formula & space group & theory & wavenumber of the lowest-lying optical phonon at the Brillouin zone centre (negative if imaginary) [1/cm] \\
\hline
FeY3Sb & Pm-3m & r2SCAN & 72.36 \\